{"formula": "NaSnP", "sg": "P63mc", "case": "+3% biaxial strain in the (10-10) plane", "xc": "PET-OMAD-S (machine-learned potential)", "energy relative to the unstrained cell [meV/atom]": 8.477, "mean in-plane stress, positive in tension [GPa]": 1.726}
{"formula": "stannite Cu2ZnGeTe4", "case": "+2.4% (001) biaxial strain", "xc": "PET-OMat-S (machine-learned potential)", "energy relative to the unstrained cell [meV/atom]": 5.701, "mean in-plane stress, positive in tension [GPa]": 1.285}
{"formula": "orthorhombic Zn5S3SeTe", "sg": "Imm2, #44", "case": "-1.5% (001) biaxial strain", "xc": "r2SCAN", "energy relative to the unstrained cell [meV/atom]": 2.859, "mean in-plane stress, positive in tension [GPa]": -0.961}
{"formula": "orthorhombic MoGeSi", "sg": "Cmcm, #63", "case": "under biaxial strain of +2% in the (010) plane, other dimensions fixed", "xc": "PBE", "energy relative to the unstrained cell [meV/atom]": 15.06, "mean in-plane stress, positive in tension [GPa]": 8.123}
{"formula": "zinc oxide (ZnO)", "case": "uniaxial strain ε = +2% along [11-20]", "xc": "Tersoff (force field)", "energy relative to the unstrained cell [meV/atom]": 0.885, "uniaxial stress, positive in tension [GPa]": 0.640}
{"formula": "orthorhombic Hf3TiVN5 (hafnium titanium vanadium nitride)", "sg": "Imm2, #44", "case": "uniaxial strain ε = +2% along [010]", "xc": "PET-MAD-S 1.6 (machine-learned potential)", "energy relative to the unstrained cell [meV/atom]": 6.206, "uniaxial stress, positive in tension [GPa]": 9.163}
{"formula": "wurtzite beryllium oxide", "case": "uniaxial strain ε = +1% along [11-20]", "xc": "MACE-MPA-0 (machine-learned potential)", "energy relative to the unstrained cell [meV/atom]": 0.719, "uniaxial stress, positive in tension [GPa]": 3.225}
{"formula": "InSbTe3", "case": "2D sheet, both in-plane lattice constants changed by +1.5%", "xc": "PBEsol", "energy relative to the unstrained cell [meV/atom]": 2.989, "mean in-plane stress, positive in tension [N/m]": 1.100}
{"formula": "orthorhombic GeSiO4", "sg": "Cmmm, #65", "case": "+2% [100] uniaxial strain, lateral dimensions fixed", "xc": "PBE", "energy relative to the unstrained cell [meV/atom]": 5.103, "uniaxial stress, positive in tension [GPa]": 9.337}
{"formula": "tetragonal WO3", "sg": "P4/ncc", "case": "-1.5% uniaxial strain along [110]", "xc": "CHGNet 0.3.0 (machine-learned potential)", "remark": "doubtful", "energy relative to the unstrained cell [meV/atom]": 4.953, "uniaxial stress, positive in tension [GPa]": -4.226}
{"formula": "BiSbTe3", "case": "sheet, +2.4% biaxial strain in its plane", "xc": "PBEsol+D3", "energy relative to the unstrained cell [meV/atom]": 8.203, "mean in-plane stress, positive in tension [N/m]": 1.766}
{"formula": "AsNbO4", "sg": "Pmn21", "case": "-1.2% uniaxial strain along [001]", "xc": "PBE+D3(BJ)", "energy relative to the unstrained cell [meV/atom]": 0.534, "uniaxial stress, positive in tension [GPa]": -0.607}
{"formula": "CdPb3O4", "case": "sheet, +2.4% biaxial strain in its plane", "xc": "rev-vdW-DF2", "energy relative to the unstrained cell [meV/atom]": 6.525, "mean in-plane stress, positive in tension [N/m]": 2.194}
{"formula": "tetragonal Ba2TiTaO6 (barium titanium tantalum oxide)", "sg": "P4/mmm, #123", "case": "+1% (001) biaxial strain", "xc": "MACE-MPA-0 (machine-learned potential)", "energy relative to the unstrained cell [meV/atom]": 2.616, "mean in-plane stress, positive in tension [GPa]": 2.989}
{"formula": "rhombohedral PbSiP2", "sg": "R3m, #160", "case": "under biaxial strain of +1.6% in the (0001) plane, other dimensions fixed", "xc": "PBE+D3(BJ)", "energy relative to the unstrained cell [meV/atom]": 5.018, "mean in-plane stress, positive in tension [GPa]": 1.906}
{"formula": "spinel zinc rhodium oxide", "case": "+2% (001) biaxial strain", "xc": "PBE", "energy relative to the unstrained cell [meV/atom]": 6.129, "mean in-plane stress, positive in tension [GPa]": 4.426}
{"formula": "InAlBi2", "sg": "Pmmm", "case": "+1.8% shear strain between [001] and [100]", "xc": "PET-OMAD-S (machine-learned potential)", "energy relative to the unstrained cell [meV/atom]": 0.455, "shear stress [GPa]": 0.311}
{"formula": "tetragonal Sr2TiNbO6 (strontium titanium niobium oxide)", "sg": "P4/mmm, #123", "case": "+1.5% [100] uniaxial strain, lateral dimensions fixed", "xc": "PET-MAD-S 1.6 (machine-learned potential)", "energy relative to the unstrained cell [meV/atom]": 2.956, "uniaxial stress, positive in tension [GPa]": 4.893}
{"formula": "tetragonal SrPbHfTiO6", "sg": "I-4, #82", "case": "-2% (100) biaxial strain", "xc": "PBE", "energy relative to the unstrained cell [meV/atom]": 11.06, "mean in-plane stress, positive in tension [GPa]": -6.972}
{"formula": "nevskite (bismuth monoselenide)", "sg": "P-3m1, #164", "case": "+1% (0001) biaxial strain", "xc": "GFN1-xTB (tight binding)", "energy relative to the unstrained cell [meV/atom]": 1.192, "mean in-plane stress, positive in tension [GPa]": 0.714}
{"formula": "orthorhombic intermetallic Ni6GaBi", "sg": "Pmm2, #25", "case": "under biaxial strain of +4.5% in the (010) plane, other dimensions fixed", "xc": "PET-OMat-S (machine-learned potential)", "energy relative to the unstrained cell [meV/atom]": 47.13, "mean in-plane stress, positive in tension [GPa]": 11.82}
{"formula": "PdNi3Si4", "sg": "Pm", "case": "-0.75% biaxial strain in the (001) plane", "xc": "PET-OMat-S (machine-learned potential)", "energy relative to the unstrained cell [meV/atom]": 1.076, "mean in-plane stress, positive in tension [GPa]": -1.766}
{"formula": "SnGe2Si3N8", "sg": "C2", "case": "+1% biaxial strain in the (001) plane", "xc": "PBEsol", "energy relative to the unstrained cell [meV/atom]": 2.719, "mean in-plane stress, positive in tension [GPa]": 4.101}
{"formula": "B1 aluminum nitride", "case": "+0.8% (111) biaxial strain", "xc": "MEAM (force field)", "energy relative to the unstrained cell [meV/atom]": 2.336, "mean in-plane stress, positive in tension [GPa]": 5.351}